HSE gives rhombohedral AgNbF$_{6}$ [#148] a calculated E$_{g}$^dir of 4.53 eV.